Calculated properties

Calculations on GaScAl2O6 [R3] (-2% isotropic strain within the (0001) plane) with PET-MAD-S 1.6 (machine-learned potential) yield an E_strained − E_unstrained of 12.40 meV atom⁻¹ and an avg. in-plane stress (+ = tension) of -10.77 GPa. With SevenNet-0 (machine-learned potential), we obtain for Ni2CoPd [P-6m2] a V/N of 12.2 Å³ per atom. With PBE, we obtain for ordered Hf0.75Ti0.25O2 [P4/mmm] a formation energy of -3.19 eV/atom. With PBEsol, we obtain for CdB2CSn [Ima2] (under 9 GPa) a mass density of 6.362 g/cc, a mean NN distance of 1.849 angstrom and an avg. NN distance at the Sn site (3 neighbors) of 2.533 angstrom. Calculations on ordered W0.5Mo0.5S0.5Se1.5 [P3m1] (-2.25% isotropic strain within the (0001) plane) with LDA yield a calculated electronic band gap of 0.72 eV. Calculations on Cs2TaNbO6 [P4/mmm] with MACE-MPA-0 (machine-learned potential) yield an elastic stiffness constant C44 of 105.4 GPa, a Poisson's ratio from the Hill-averaged bulk and shear moduli of 0.237, a polycrystalline longitudinal sound velocity of 6.489 km/s, a shear sound speed (polycrystalline) of 3.810 km/s and a Debye temperature derived from elastic moduli of 516.4 K. With PBE+U, we obtain for Ca3Gd2In2Sb6 [Pbam] a V/N of 30.3 Å³ per atom. Calculations on ordered BiIn0.5Ga0.5O3 [P-3m1] with MACE-MPA-0 (machine-learned potential) yield an elastic stiffness constant C11 of 60.06 GPa, an elastic stiffness constant C12 of 202.8 GPa, an elastic stiffness constant C13 of 73.12 GPa, an elastic stiffness constant C33 of 178.9 GPa and an elastic stiffness constant C44 of -16.05 GPa. Calculations on ordered Cs0.5Na0.5Cd4Sb3 [Pmmm] with MACE-MPA-0 (machine-learned potential) yield a frequency of the lowest Γ-point optical mode (negative values denote imaginary frequencies) of -57.12 cm-1. With PET-OMAD-S (machine-learned potential), we obtain for HfZrV2W2 [Pmma] a frequency of the lowest Γ-point optical mode (negative values denote imaginary frequencies) of 90.68 cm-1. Calculations on Si5C3Ge2 [R3m] with PBEsol yield a density of states N(E) averaged over approximately EF ± 0.2 eV of 0.235 states/eV per atom. Calculations on Mg3Cd3Zn2S8 [C2/m] with r2SCAN yield a unit-cell parameter a of 24.47 angstrom, a lattice parameter b of 3.717 angstrom, a cell parameter along the c axis of 6.459 angstrom, a mass density of 4.525 g/cc, a mean NN distance of 2.598 angstrom and a β angle of the conventional unit cell of 95.06 degrees. Calculations on GaN (uniaxial strain ε = +1% along [1-100]) with GFN1-xTB (tight binding) yield an E_strained − E_unstrained of 0.596 meV atom⁻¹ and an axial stress under uniaxial loading (tensile positive) of 1.463 GPa. Calculations on GaB2P3 [Cmc2_1] (-1.2% isotropic strain within the (100) plane) with PBE+D3(BJ) yield a V/N of 14.0 Å³ per atom. With r2SCAN, we obtain for Nb2MoO6 [P4_2/mnm] (uniaxial strain ε = -0.75% along [001]) a unit-cell parameter a of 4.934 angstrom, a cell parameter along the c axis of 8.518 angstrom, a mass density of 6.050 g/cc, a mean NN distance of 2.015 angstrom, a shortest bond length from Mo to its first coordination sphere of 2.056 angstrom and a distance from Mo to its farthest first-shell neighbor of 2.096 angstrom. With AM05, we obtain for ordered In0.25Sc0.5Al0.25N [P-4m2] (+0.75% isotropic strain within the (001) plane) (remark: doubtful) a hole effective mass (harmonic mean over directions) of 7.567 m₀.